Calculated properties

| compound | case | functional | remark | vacuum potential energy step change from the unmodified surface, relative to the deep-slab potential [eV] |
|---|---|---|---|---|
| OH-covered am-InGaZnO4 in a rearranged geometry, with 5.2 × 10¹⁴ OH/cm² replaced by Br | lateral cell area of 1.16 nm² | RPBE//r2SCAN+rVV10 | a rebuilt layer, which a real surface needn't reach; one patch of a glass that a learned potential made | 0.96 |